Calculated properties

AgCuF3(100) in Pnma, #62, 5.5 Å thick film by HISS (remark: doubtful) => maximum local spin moment 0.843 μB
Li3CeSb2 in P-3m1, #164, Mg_Li (7-fold site), 1-in-27 replacement by HSE => maximum local spin moment 1.046 μB